formula & symmetry & case & method & remark & result \\
\hline
hydroxylated α-Al$_2$O$_3$(0001) with a bridging OH density of 15.3 nm⁻² & - & band of the bend of OH bonded to two Al (the lower in wavenumber of 2 such; one mode per cell) at the reacting site before the step O-H* + SiH3(NSi2H6) → O-SiH3* + disilazane, A$_{cell}$ = 1.4 nm² & PBEsol & not checked against measurements; less sure, as it couples to atoms that were held & infrared band strength per cell for out-of-plane polarisation 6.1 km/mol \\
low-cristobalite SiO$_2$(101) carrying 4.9 single silanol (≡Si–OH) sites per nm² & - & etch step (*O)3Si(CH3) + HF(g) → (*O)3SiF + CH4(g) (HF replacing CH3), 1.63 nm² slab model & HSE06-D3(BJ)//r2SCAN+rVV10 with a CCSD(T) cluster correction & r2SCAN+rVV10 missed its lab check on barriers & activation energy from the adsorbed state 2.42 eV; ΔE‡ measured from the separated reactants 1.84 eV; activation energy of the reverse reaction starting from the adsorbed products 3.33 eV \\
molybdenum (Mo) & Im$\bar{3}$m & under (123)[$\bar{1}$$\bar{1}$1] shear, all other stress components relaxed & RPBE & - & τ$_{true}$(γ = 19.2%) 14.7 GPa; τ$_{true}$(γ = 21%) 14.2 GPa \\
gaseous SnCl2(OtBu) & - & name: (tert-butoxo)dichlorotin & ωB97M-V without VV10//ωB97X-D3(BJ) & - & net dipole moment 3.33 D \\
diamond cubic Si & Fd-3m & Zn on Si's site next to interstitial Cu, in its lowest form at each charge & DD-r2SCAN & the spin is unsure & relaxation volume of the defect with charge +1, electron chemical potential at the VBM 7.8 Å³; relaxation volume for q = +1, E$_F$ at the CBM 5.1 Å³; ∂E^f/∂ε$_{biax}$, (001) plane, tensile ε > 0, q = +1, E$_F$ = VBM -61 meV/%; rate of change of the formation energy with uniaxial-stress tensile strain along [110], q = +1, Fermi energy at the valence band edge, lowest value over orientations -63 meV/%; strain coefficient of the formation energy (tension positive) for uniaxial loading along [110] with free lateral relaxation, most positive over orientations, charge +1, Fermi level at E$_V$ 6 meV/% \\
gas-phase dissociative ionization e⁻ + ZnEt2(OMe2) → ZnEt(OMe2)⁺ + C2H5 + 2 e⁻ & - & - & ωB97M-V//ωB97X-D3(BJ) & not checked against measurements & thermodynamic threshold energy at 0 K 8.03 eV \\
monoclinic ZrO2 & P21/c & Hg on Zr's site, net spin 1 μB at charge -3 and 0 μB at charge -4 & HISS & one charge is never the lowest (negative U); it has rearranged away from the named sites; such values missed their lab check & E$_{opt}$ (vertical), electron photoionization to the conduction band from charge -4 3.13 eV \\
IrH(PF$_3$)$_4$/IrSi(011), Si-terminated, axes b < a < c & - & - & detailed balance with unit sticking on optB88-vdW//rev-vdW-DF2 & the same calculation in rev-vdW-DF2 missed its lab check on binding energies & log10 k$_{des}$ (s⁻¹) at 200 °C 7.3; log10 k$_{des}$ (s⁻¹) at 300 °C 9.3; log10 k$_{des}$ (s⁻¹) at 400 °C 10.7 \\